HSE06 predicts that NaMg2AlO4 [Pmn21, No. 31] has a theoretical energy gap of 5.37 eV.